First-principles data

According to r2SCAN, Sr3Ag2 (#148) has a plasma energy of 2.5 eV, a root mean square Fermi speed of 0.37 ×10⁶ m/s, a states of both spins at Fermi level of 0.60 per eV per atom, an electron phonon coupling lambda of 0.22, a transport electron phonon coupling of 0.22 and a phonon energy below which half of the transport coupling lies of 7.3 meV.
According to r2SCAN, HoAuAl (Pnma) has a plasma energy of 3.6 eV, a root mean square Fermi speed of 0.44 ×10⁶ m/s, a states of both spins at Fermi level of 0.53 per eV per atom, an electron phonon coupling lambda of 0.50, a transport electron phonon coupling of 0.51 and a phonon energy below which half of the transport coupling lies of 11 meV.
According to r2SCAN, ScPdGe (P-62m) has a plasma energy (a) of 3.2 eV and a plasma energy (c) of 4.7 eV.
At the PBEsol level, CoGaGe (#129) shows a plasma energy (carriers by spin, each) of 2.8 eV, a states at Fermi level (carriers by spin, each) of 0.18 per eV per atom, an electron phonon coupling lambda (carriers by spin, each) of 0.34 and a transport electron phonon coupling (carriers by spin, each) of 0.35.
According to r2SCAN, YPt2In (#194) has a plasma energy of 4.8 eV, a root mean square Fermi speed of 0.54 ×10⁶ m/s, a states of both spins at Fermi level of 0.60 per eV per atom, an electron phonon coupling lambda of 0.44, a transport electron phonon coupling of 0.46 and a phonon energy below which half of the transport coupling lies of 10 meV.
At the r2SCAN level, TaRu3 (#187) shows a plasma energy of 6.2 eV, a root mean square Fermi speed of 0.48 ×10⁶ m/s, a states of both spins at Fermi level of 0.92 per eV per atom, an electron phonon coupling lambda of 1.15, a transport electron phonon coupling of 0.86 and a phonon energy below which half of the transport coupling lies of 16 meV.
According to r2SCAN, Nb (niobium) (#66) has a plasma energy (a) of 5.8 eV, a plasma energy (b) of 5.9 eV and a plasma energy (c) of 4.1 eV. Experimentally, Nb (Im-3m) has a plasma energy of 7.91 eV (from infrared Drude fit, optical) and a plasma energy of 7.21 eV (from infrared Drude fit, optical).
According to r2SCAN, Sc3As2 (#62) has a plasma energy (a) of 1.1 eV, a plasma energy (b) of 2.6 eV and a plasma energy (c) of 1.4 eV.
At the r2SCAN level, CaNiAl9 (P63/mmc) shows a plasma energy (a) of 4.6 eV and a plasma energy (c) of 5.1 eV.
At the r2SCAN level, RhPtZn2 (Fm-3m) shows a plasma energy of 6.0 eV, a root mean square Fermi speed of 0.80 ×10⁶ m/s, a states of both spins at Fermi level of 0.30 per eV per atom, an electron phonon coupling lambda of 0.10, a transport electron phonon coupling of 0.11 and a phonon energy below which half of the transport coupling lies of 14 meV.
According to r2SCAN, rock-salt scandium antimonide (#225) has a plasma energy of 2.6 eV, a root mean square Fermi speed of 0.69 ×10⁶ m/s, a coupling weighted logarithmic mean phonon energy of 18 meV, a coupling weighted root mean square phonon energy of 22 meV, a lambda times mean square phonon energy of 46 meV² and a phonon energy below which half of lambda lies of 25 meV.
At the PBEsol + SOC level, B2 IrAl shows a plasma energy of 4.0 eV, a root mean square Fermi speed of 0.65 ×10⁶ m/s, a states of both spins at Fermi level of 0.20 per eV per atom, an electron phonon coupling lambda of 0.10, a transport electron phonon coupling of 0.07 and a phonon energy below which half of the transport coupling lies of 15 meV.
According to r2SCAN, TbPdSn (#62) has a plasma energy of 3.8 eV, a root mean square Fermi speed of 0.52 ×10⁶ m/s, a states of both spins at Fermi level of 0.44 per eV per atom, an electron phonon coupling lambda of 0.47, a transport electron phonon coupling of 0.49 and a phonon energy below which half of the transport coupling lies of 9.4 meV.
According to r2SCAN, Ti3VC4 (Cmmm) has a plasma energy (a) of 4.5 eV, a plasma energy (b) of 4.9 eV and a plasma energy (c) of 4.5 eV.
According to r2SCAN, Ti2NbSi2 (#127) has a plasma energy of 3.5 eV, a root mean square Fermi speed of 0.40 ×10⁶ m/s, a coupling weighted logarithmic mean phonon energy of 28 meV, a coupling weighted root mean square phonon energy of 33 meV, a lambda times mean square phonon energy of 260 meV² and a phonon energy below which half of lambda lies of 28 meV.
According to r2SCAN, SrAg5 (#191) has a plasma energy (a) of 5.5 eV and a plasma energy (c) of 8.2 eV.